compound & symmetry & theory & remark & excess enthalpy over a mechanical mixture of P2/m Hf₂TiSnS₈ and P2/m Hf₂TiSnTe₈ [meV/atom] \\
\hline
monoclinic SnTiHf₂Te₆S₂ & P2/m, No. 10 & vdW-DF-cx & doubtful: it includes the strain energy of another functional's geometry & 5.337 \\
monoclinic SnTiHf₂Te₅S₃ & Pm, No. 6 & SevenNet-l3i5 (machine-learned potential) & doubtful: it includes the strain energy of another functional's geometry & 20.77 \\